We ran optB88-vdW on arsenic at the sulfur position (next to 3 Mo) in MoS₄V (P6̄m2, no. 187) (with 6.25% arsenic) and found that its D(E) averaged from about 0.4 eV below to about 0.4 eV above EF is 0.438 states/eV per atom, its DOS spin polarization near EF is -20.04 %, its total spin moment per cell is 2.922 μB and its maximum site-projected spin moment is 0.729 μB. When the neutral lithium interstitial in cubic strontium stannate (40 atoms/cell) is calculated with DFT (PBE), the calculated largest eigenvalue gap in the neighborhood of the Fermi level is 1.027 eV and the calculated ε(lowest unoccupied) − ε(highest occupied) is 0.000 eV. In the lab, undoped SrSnO3 (Pnma) shows a band gap of 4.16 eV.